Crystal  Symmetry  Case  Functional  Remark  Result
CCCHCC(ads) → CCHCC(ads) + C(ads) on the mixed Al/Cu-terminated θ-CuAl2(101) surface  -  -  optB88-vdW//rev-vdW-DF2  the same calculation in rev-vdW-DF2 missed its lab check; the saddle has no imaginary mode on a rigid slab; the barrier may be too low, as DFT didn't follow the whole path  activation energy (E_a) relative to the adsorbed reactant state 1.63 eV
ordered Hf0.5Zr0.5O2  Pc, monoclinic  fluorine–scandium complex (F_O–Sc_Hf), polar orthorhombic phase, Hf and Zr in alternate (001) planes, charge -1, spin 1/2, on the O site with 2 Hf and 1 Zr at a mean 2.11 Å, about C1 symmetry, nucleus: Sc with 6 O at 2.11 to 2.34 Å and 1 F at 2.13 Å, part of the defect, 3.97 Å from the atom with the most spin  DD-PBE0 on HSE06 geometries  not checked against measurements  eQV_zz/h at the ⁴⁵Sc nucleus 12.7 MHz
TiAl  P4/mmm  free-standing 0.92 nm thick (111) film, indices of the four-atom cell, 4 atomic layers, 300 K, current along [1-10], by projection on atomic spheres  r2SCAN meta-GGA  magnetic here, unlike the bulk, perhaps spuriously; functionals differ widely on its moments  layer-resolved ballistic conductance fraction (layer 3 from the top, mixed Al–Ti plane) 26.2 %; layer-resolved ballistic conductance fraction (layer 4 from the top, mixed Al–Ti plane) 23.7 %
non-crystalline SnO2  -  reaction Sn-O + CH3OH → Sn-OCH3 + H-O of one molecule with one Sn-O bond, at a typical 2.28 Å bond making Sn–O–Sn angles of 100° and 136°, target Sn bonded to 6 O, leaving O to 3 Sn  PBE0-D3(BJ) on r2SCAN+rVV10 geometries  a learned potential made the glass; the molecule falls apart with no barrier  calculated cell bandgap at the Γ point after the reaction 3.03 eV
amorphous In-Ga-Zn oxide (In:Ga:Zn = 1:4:1)  -  Ga atom (bonded to 5 O; 3.80 Å from the defect) at an O vacancy (charge 0; the missing O was bonded to 1 In and 3 Ga; nearest metals Ga at 1.5 Å, Ga at 2.0 Å, Ga at 2.4 Å, In at 2.5 Å and Ga at 3.2 Å)  r2SCAN meta-GGA  such values missed their lab check; a learned potential made the glass  NQCC C_Q for Ga-71 28.4 MHz; electric field gradient asymmetry parameter 0.26
bilayer of GaSe-type In2SeTe (Se-In-In-Te from the bottom) sliding from AbbA BccB to AbbA CaaC stacking  -  site letters run upward through the stack, cations lowercase and anions uppercase  r2SCAN+rVV10  not checked against measurements  sliding barrier (out of AbbA CaaC stacking) 18.76 meV per unit cell; peak interlayer shear stress (out of AbbA BccB stacking) 306 MPa
single interstitial Rh atom in a-SiBCN:H with 8% H  -  q = -1, midgap Fermi level, mean over the most stable site in each supercell  r2SCAN meta-GGA  not checked against measurements; the glass is a bond-switching model; the guest binds to a flaw of the glass in some cells; the glass settled further in some cells  heat of solution relative to bulk Rh 0.22 eV; dissolution energy with respect to a free Rh atom -5.19 eV
GaSb (F-43m) with Si on 6.25% of the Ga sites (1.1×10²¹ cm⁻³)  -  periodic array of neutral dopants, at the undoped r2SCAN+rVV10 lattice, no spin-orbit coupling  TASK on r2SCAN geometries  not checked against measurements  ΔE_V on doping (host-core aligned) -0.100 eV; unfolded weight at the valence band edge E_v 98 %; Si contribution to the valence band maximum 0.7 %; ΔE_CBM (doped minus undoped, host cores aligned) -0.180 eV; unfolded weight at the conduction band edge E_c 94 %; CBM weight on Si 4.8 %
the reaction WOCl4* → WCl4* + O* on Si-terminated tetragonal WSi2(112) precovered with 14.5 Si per nm²  -  1.24 nm² cell  optB88-vdW//rev-vdW-DF2  the same calculation in rev-vdW-DF2 missed its lab check on clean surfaces' barriers; the barrier may be too high, as the path starts above the reactants' lowest state; the saddle has no imaginary mode on a rigid slab; the search may have missed a lower arrangement of the layer; the clean surface was searched harder than the layer; further bonds break past the saddle  change in transition-state energy from the clean surface, with both energies relative to the gas -0.07 eV
PH3* dissociation to PH2* + H* at the (111) surface of copper  -  -  rev-vdW-DF2  not checked against measurements  energy change of the surface reaction, each species adsorbed on its own -0.14 eV
gas-phase dissociative ionization e⁻ + W(CO)4(NMe3) → W(CO)4⁺ + NMe3 + 2 e⁻  -  -  ωB97M-V//ωB97X-D3(BJ)  not checked against measurements; far from the other functionals  thermochemical onset at 0 K 9.56 eV
germanium (100) surface (2×1) whose dimers each carry one hydrogen atom and one SH group, with all the groups on the same side of the row  -  C atom (in C2H5Zn; bonded to 2 H, C and Zn) of the adsorbed product of the step S-H* + ZnEt2 → S-ZnEt* + C2H6, surface concentration Γ = 0.78 nm⁻²  r2SCAN ΔSCF on r2SCAN+rVV10 geometries  its lab check passed, but had no case like this; the product may have lower forms  E_B(C 1s) (adsorbate-free surface E_vac = 0, calibrated to one experimental line) 288.41 eV
ZrSiO4  I41/amd, tetragonal  vacancy–hydrogen complex (V_Zr–H_i), charge -3, C1 symmetry, local vibrational mode: the only one, mainly a stretch of O-H  HSE06 at r2SCAN's lattice  -  ω_harm 3642 cm^-1
ordered Mg0.75Cd0.25Te  P-43m, cubic  chromium on the cadmium site (Cr_Cd), alloy with ordered site occupancies  DD-RSH-CAM  this method missed its lab check  lowest stable defect charge state -1 e
bare monoclinic ZrO2(001)  -  ordered monolayer of the thiol C8H18S (R-SH → RS* + H*, R = octyl, H* on a surface anion)  optB88-vdW on rev-vdW-DF2 geometries  this kind of calculation missed its lab check; at one density or more, includes a rearrangement of the surface  preferred areal density based on per-molecule energy (2.48 versus 3.73) 3.73 molecules/nm²
AlI3 adsorbed on Al/Rh-terminated RhAl(110) precovered with 3.0 CH2CHCH2 per nm²  -  1.01 nm² cell  rev-vdW-DF2  -  net Bader charge of the adsorbate 0.04 e; Δφ on adsorption 1.11 eV; highest unscaled harmonic adsorbate frequency ω_max 325 cm^-1